The reaction O-SiH(NMe2)2* + O3 → O-SiH(NMe2)(NMeCH2-OOOH)* (oxidant's insertion; following O-H* + SiH(NMe2)3 → O-SiH(NMe2)2* + HNMe2; the grafted Si is bonded to one O of the surface) on SiO2(101) surface (α-cristobalite) bearing 4.9 OH/nm² as single silanols (slab model with a 1.63 nm² lateral cell) was studied in r2SCAN+rVV10 (remark: an electron probably moves on adsorption; the surface has already gained unpaired spins), where its ΔZPE_ads before reaction equals 0.02 eV. Within r2SCAN+rVV10, gallium-doped ZrO2, monoclinic P21/c polymorph, 6.25% cation-site substitution, 1.56% of O sites vacant as compensation (-1% biaxial strain relative to the polar phase's (001) plane, lowest-energy orientation for this phase, one Zr30Ga2O63 SQS cell) is found to have an average AIM (Bader) charge of Ga of 2.00 e, an average AIM (Bader) charge of Zr of 2.68 e and an average AIM (Bader) charge of O of -1.34 e. CHCHCHO* dissociation to CHCHCH* + O* at the (111) surface of copper was studied in optB88-vdW//rev-vdW-DF2 (remark: the same calculation in rev-vdW-DF2 missed its lab check), where its activation energy from the adsorbed reactant equals 1.55 eV. (111) cleavage through a layer of substitutional Al on Rh sites in cubic Rh (Fm-3m) (1 Al per 4 primitive in-plane unit cells (planar density 4.0 × 10¹⁴ cm⁻²), electrically neutral cell, fracture plane between layers initially 2.19 Å apart) was studied in r2SCAN, where its normal traction Tn at rigid opening δ = 0.25 Å equals 28.9 GPa, its normal traction Tn at rigid opening δ = 0.45 Å equals 34.3 GPa, its normal traction Tn at rigid opening δ = 0.65 Å equals 32.4 GPa, its normal traction Tn at rigid opening δ = 0.9 Å equals 26.5 GPa, its normal traction Tn at rigid opening δ = 1.4 Å equals 14.8 GPa and its normal traction Tn at rigid opening δ = 2.2 Å equals 4.86 GPa. dissociative electron attachment to gas-phase RhF(CO)3 yielding F⁻ and Rh(CO)3 was studied in r2SCAN-D4//ωB97X-D3(BJ) (remark: not checked against measurements), where its thermodynamic threshold energy at 0 K equals 1.03 eV. F on O's site in amorphous Ga-Zn oxide (Ga:Zn = 1:5) (at an O site originally bonded to Ga at 1.81 Å, Zn at 1.86 Å, Zn at 1.92 Å) was studied in HSE06 (remark: a learned potential made the glass; not checked against measurements; one site in one model), where its V_O filling energy per ½F2 (charge 0 vacant, +1 occupied, εF at the CBM, negative if energy is released) equals -4.06 eV and its V_O filling energy per ½F2 (charge +2 vacant, +1 occupied, εF at the CBM, negative if energy is released) equals -4.12 eV. Within r2SCAN+rVV10//rev-vdW-DF2, H2 adsorbed on Mo/Si-terminated tetragonal MoSi2(110) (remark: the same calculation in rev-vdW-DF2 missed its lab check on binding energies) is found to have a free energy of adsorption with harmonic vibrational contributions at 200 °C and 10 Pa of 0.28 eV, a free energy of adsorption with harmonic vibrational contributions at 300 °C and 10 Pa of 0.47 eV and a free energy of adsorption with harmonic vibrational contributions at 400 °C and 10 Pa of 0.67 eV. Within ωB97M-V/SMD//B3LYP-D4, rupture of the Al–N bond of Al(OH)2(H2O)-NHAl(OH)2(H2O) (a molecular model of AlN) in water on attack by HO2⁻ (whose O–O linkage stays intact) (microsolvated by 3 extra waters, 1 mol/L etchant, metal binds the entering ligand first) (remark: this method missed its lab check; the metal has fewer neighbors than in many solids, so may react far more easily than its film; the metal may hold too few waters; ωB97M-V's barriers on metals are below measured ones; forms with a further bridge, which can be much lower, were left out) is found to have a maximum Gibbs energy rise from the reactants or any minimum to a later transition state at 25 °C of 65.3 kJ/mol and a common logarithm of the transition-state theory (TST) rate per bond per second in 1 molar etchant at 25 °C of 1.4. One NH3 molecule in SiBCN (amorphous, 8 at% H, model formula Si28B24N54C8H10) was studied in r2SCAN+rVV10 (remark: not checked against measurements; the glass is a bond-switching model; for the intact gas, which may also react with the glass; in some cells counted from a lower form of the glass), where its solution energy at the most stable site (relative to the free gas, negative if bound, median of 5 cells) equals -1.41 eV and its dissolution energy at the most favorable site including zero-point energy (referenced to the free gas, negative for binding, median across 5 cells) equals -1.25 eV. A missing Si atom in 4H-SiC (4H polytype, charge -1, spin 3/2, on the hexagonal site of Si, about C3v symmetry, nucleus: C with 4 Si at 1.88 to 1.91 Å, 2.96 Å from the atom with the most spin, mean of 3 alike) was studied in DD-PBE0 on HSE06 geometries, where its ¹³C Fermi contact term a equals 5.05 MHz, its anisotropic ¹³C HFC A_aniso (A∥ = A_iso + 2A_aniso) equals 1.17 MHz and its Voronoi atomic spin population ρ equals 0.031 electrons. Within ωB97X-D3(BJ), gaseous AlMe(dmae)⁻ (singlet, anion of: (2-dimethylaminoethoxo)(methyl)aluminium) is found to have an Al partial atomic charge (Hirshfeld) of -0.21 e, a methyl ligand charge (Hirshfeld) of -0.40 e and a Hirshfeld charge on the 2-dimethylaminoethoxo ligand of -0.39 e. tetragonal HfO2:Ce (P42/nmc, Ce at 12.5% of cations) (0% biaxial strain relative to the polar phase's (001) plane, lowest-energy orientation for this phase, one Hf28Ce4O64 SQS cell) was studied in r2SCAN (remark: not checked against measurements; the tetragonal cell is distorted, and is tetragonal only on average), where its minimum pseudocubic lattice parameter equals 5.085 angstrom, its intermediate pseudocubic lattice parameter equals 5.129 angstrom and its largest pseudocubic lattice parameter equals 5.289 angstrom. Within HSE06 on r2SCAN geometries, an O atom (bonded to 1 In and 2 Ga; 2.73 Å from the defect) at interstitial H (charge -1; as H on metal; nearest metals Zn at 1.6 Å, Ga at 1.8 Å, Ga at 2.7 Å, In at 3.1 Å and Ga at 3.3 Å) in amorphous InGaZnO4 (remark: such values missed their lab check; a learned potential made the glass; usually not the lowest form at this charge) is found to have an electric quadrupole coupling constant C_Q of the O-17 nucleus of 5.12 MHz. Within ωB97M-V//ωB97X-D3(BJ), gaseous Cu(NMe2)2 (name: bis(dimethylamido)copper) (remark: a ground state's spin is unsure; spin-contaminated) is found to have an E(cation, optimized) − E(cation, neutral geometry) of -0.08 eV. HF2⁻-induced rupture of the Si–O linkage of Si(OH)2F-OH in aqueous medium (1 M etchant, 3 more waters treated explicitly, associative channel) was studied in LC-ωPBE-D3(BJ)/SMD//B3LYP-D4 (remark: this method missed its lab check), where its relative free energy of the product complex (PC) at 25 °C, with the sum of the isolated reactants set to zero equals -7.0 kJ/mol. the gas-phase reaction Si(NEt2)(OMe)3 → SiH(OMe)3 + EtN=CHMe was studied in ωB97M-V//PBE0-D3(BJ) (remark: not checked against measurements), where its reaction enthalpy ΔHr at T = 298 K equals 149.3 kJ/mol, its Gibbs free energy change of the reaction at 298 K and 1 bar equals 90 kJ/mol, its Gibbs free energy change of the reaction at 500 K and 1 bar equals 48 kJ/mol and its Gibbs free energy change of the reaction at 700 K and 1 bar equals 6 kJ/mol.